{"compound": "clean Ru(0001)", "system": "reaction Ta(NMe2)5 → Ta(NMe2)4* + NMe2* (Ta(NMe2)5 = pentakis(dimethylamido)tantalum) at a full inhibitor layer of bis(dimethylamino)dimethylsilane (bound by SiMe2(NMe2)2 → SiC6H17N2* + ½ H2; 1.9 per nm²), less one molecule per cell,, A = 1.57 nm² per cell", "method": "rev-vdW-DF2//r²SCAN+rVV10", "remark": "not checked against measurements; the inhibitors move aside, over an unknown barrier", "reaction energy before product desorption, relative to the separated reactants [eV]": -0.86}
{"compound": "the reaction Mo(CH3C(CH2)(CH3)N)((CH3)3CN)* → Mo((CH3)3CN)* + CH3C(CH2)(CH3)N* on Mo(321)", "method": "r²SCAN+rVV10//rev-vdW-DF2", "remark": "this method puts whole depositions too far uphill", "ΔrE for separately adsorbed species [eV]": 0.30}